Computed values

According to transition-state theory on r2SCAN+rVV10 (no better than guessing on published processes), the initial uptake of RuO4 after the inhibitor benzenethiol (100 Pa; a layer with a one-molecule gap in each cell wherever it stays) on bare TiN(100) against amorphous SiO2 terminated by 4.1 OH per nm² (precursor at 10 Pa) (remark: this method missed its lab check on sticking probabilities; first steps on ideal surfaces, not a film's selectivity; one patch of a glass that a learned potential made; the limits are for a further step that takes 1 s or no time; the slab has a lower form; this approach missed its lab check on selectivity; uptake on TiN(100) is rough) has a lower limit of log10 of the uptake rate on TiN(100) over that on SiO2 at 150 °C of 11.3, a lower limit of log10 of the uptake rate on TiN(100) over that on SiO2 at 250 °C of 10.0, a lower limit of log10 of the uptake rate on TiN(100) over that on SiO2 at 350 °C of 9.1, an upper limit of log10 of the uptake rate on TiN(100) over that on SiO2 at 150 °C of 23.4, an upper limit of log10 of the uptake rate on TiN(100) over that on SiO2 at 250 °C of 22.0 and an upper limit of log10 of the uptake rate on TiN(100) over that on SiO2 at 350 °C of 21.1.